{"formula": "rhombohedral Mo2Se5", "sg": "R-3m, no. 166", "xc": "r2SCAN+rVV10", "net magnetic moment μ [Bohr magnetons per atom]": 0.00}
{"formula": "cubic GaNbMn2", "sg": "Fm-3m, no. 225", "case": "double counting: fixed, bands: r2scan, kelvin: 600", "xc": "r2SCAN+DMFT at 600 K with a fixed double counting, paramagnetic", "PM-state E_gap (DMFT) [eV]": 0.0, "largest dynamically screened local magnetic moment along a single axis in the paramagnetic phase (DMFT) [Bohr magnetons]": 1.34, "largest equal-time local moment ⟨m_z²⟩^(1/2) from dynamical mean-field theory (DMFT) [Bohr magnetons]": 2.36}
{"formula": "monoclinic Al2CuNiMn2", "sg": "C2/m, no. 12", "xc": "r2SCAN", "maximum local magnetic moment [Bohr magnetons]": 3.89, "saturation magnetic polarisation J_s [T]": 0.00, "modulus of the electron spin polarization P(E_F) [%]": 0.00, "ferromagnetic stabilization energy relative to the lowest competing magnetic order [meV per magnetic atom]": -82}
{"formula": "tetragonal CoMn4Ge", "sg": "P42/mmc, no. 131", "xc": "r2SCAN", "transport spin polarization for the optimal current direction [%]": 8, "maximal altermagnetic spin-splitting energy [eV]": 0.70, "mean altermagnetic band splitting [eV]": 0.095, "energy gain of the most stable altermagnetic configuration over the lowest non-altermagnetic one [meV per magnetic atom]": 53.5}
{"formula": "monoclinic TiY2LaLiO7", "sg": "P21, no. 4", "case": "(101) slab", "xc": "r2SCAN", "surface energy γ [J m-2]": 1.01}
{"formula": "SrAcFeTaO6", "sg": "Pc", "xc": "r2SCAN+U", "ΔH_f [eV per atom]": -3.16}
{"formula": "rhombohedral Sn3InSb", "sg": "R3m, no. 160", "case": "(11-20) slab", "xc": "r2SCAN+rVV10", "surface energy γ [J m-2]": 0.72}
{"formula": "monoclinic Ti3AlO6", "sg": "P2/c, no. 13", "xc": "r2SCAN", "energy above the convex hull of competing phases [meV atom⁻¹]": 36, "electronic density of states at the Fermi level N(E_F) [per eV per atom]": 0.15}
{"formula": "triclinic Fe2Mg8O11", "sg": "P-1, no. 2", "xc": "r2SCAN, by a search for non-collinear orders", "total magnetic moment allowing for noncollinear order [μB per formula unit]": 0.00}
{"formula": "Ga3AlO6", "sg": "P2/m", "xc": "r2SCAN", "volume [A^3/atom]": 10.2}
{"formula": "rhombohedral GaNiTe2", "sg": "R-3m, no. 166", "xc": "r2SCAN+rVV10", "calculated VBM–CBM gap [eV]": 0.00}
{"formula": "SrScAlTiO6", "sg": "Pc", "xc": "r2SCAN", "volume [A^3/atom]": 10.6}